PW6B95-D3(BJ)//ωB97X-D3(BJ) predicts that the addition MoO2F2(g) + HCl(g) → MoO(OH)ClF2(g) (remark: not checked against measurements) has an enthalpy of reaction at 298 K of -25.4 kJ/mol.